Calculated properties

When HgTe (F-43m) is calculated with WC+SOC, the reflectance R at λ = 589 nm is 37.71 %, the 589 nm refractive index is 2.944, the Im(ñ) at 589 nm is 1.831, the 193 nm refractive index is 1.412 and the Im(ñ) at 193 nm is 1.930. Experiment gives it a refractive index of 3.7.
When neutral antisite indium on the hafnium sublattice in tetragonal Hf2In4Ga (No. 127) (supercell size: 28 atoms) is calculated with r²SCAN, the reflectance R at λ = 589 nm is 58.46 %, the 589 nm refractive index is 3.692, the Im(ñ) at 589 nm is 3.679, the 193 nm refractive index is 0.838 and the Im(ñ) at 193 nm is 2.458.
When Li8Rh4AlGa3 (P-43m) is calculated with r²SCAN, the reflectance R at λ = 589 nm is 68.17 %, the 589 nm refractive index is 1.664, the Im(ñ) at 589 nm is 3.717 and the Im(ñ) at 193 nm is 1.024.
We ran N12 on Ge3Si2C (Cm) and found that its reflectance R at λ = 589 nm is 39.51 %, its 589 nm refractive index is 4.340, its Im(ñ) at 589 nm is 0.430, its 193 nm refractive index is 1.123 and its Im(ñ) at 193 nm is 2.861.
When monoclinic BaSr3SnS5 (No. 8) is calculated with HSE06 (remark: doubtful), the reflectance R at λ = 589 nm is 28.02 %, the 589 nm refractive index is 3.244 and the Im(ñ) at 589 nm is 0.120.
When cubic Ag (No. 229) is calculated with PBEsol, the reflectance R at λ = 589 nm is 93.54 % and the 589 nm refractive index is 0.124. Experimentally, Ag (Fm-3m) has a refractive index of 0.075 (at 700 nm, bulk metal).
We ran LDA on SnPtTe4 (P-1) and found that its reflectance R at λ = 589 nm is 58.01 %, its 589 nm refractive index is 3.518, its Im(ñ) at 589 nm is 3.619, its 193 nm refractive index is 1.159 and its Im(ñ) at 193 nm is 1.911.
When orthorhombic LaBiO2IBr (No. 44) is calculated with GW (G0W0@r2SCAN), the reflectance R at λ = 589 nm is 15.54 %, the 589 nm refractive index is 2.301, the Im(ñ) at 589 nm is 0.000, the 193 nm refractive index is 2.843 and the Im(ñ) at 193 nm is 1.540.
When a neutral Mn vacancy in UMnO4 (Imma) (24-atom cell) is calculated with r²SCAN, the reflectance R at λ = 589 nm is 22.59 %, the 589 nm refractive index is 2.708, the Im(ñ) at 589 nm is 0.493, the 193 nm refractive index is 1.783 and the Im(ñ) at 193 nm is 1.169.
When lead-site thallium in galena (PbS) (substituted fraction x = 1/16) is calculated with MS1, the reflectance R at λ = 589 nm is 44.12 %, the 589 nm refractive index is 4.777, the Im(ñ) at 589 nm is 0.905, the 193 nm refractive index is 0.868 and the Im(ñ) at 193 nm is 1.602.
We ran TASK on scandium-site tungsten in cubic Sc4C3 (No. 220) (substituted fraction x = 1/16) and found that its reflectance R at λ = 589 nm is 41.00 %, its Im(ñ) at 589 nm is 1.288, its 193 nm refractive index is 2.035 and its Im(ñ) at 193 nm is 1.701.
We ran MS-B86bl on tetragonal Hf2As (No. 129) (remark: doubtful) and found that its reflectance R at λ = 589 nm is 50.78 % and its Im(ñ) at 589 nm is 2.880.
When Zr3VN4 (Pm-3m) is calculated with PBEsol (remark: not the ground state), the reflectance R at λ = 589 nm is 75.94 %, the 589 nm refractive index is 0.623, the Im(ñ) at 589 nm is 2.780, the 193 nm refractive index is 2.487 and the Im(ñ) at 193 nm is 1.802.